Simulation summary

Calculations on a missing O atom in m-hafnia (+1 charge state, spin-1/2, at the O site with 3 Hf neighbors at an average distance of 2.08 Å, near-C1 symmetry) with PBEsol on HSE06 geometries yield a combined contribution of all hafnium atoms to the net spin magnetisation of 0.64 electrons and a combined contribution of all oxygen atoms to the net spin magnetisation of 0.36 electrons.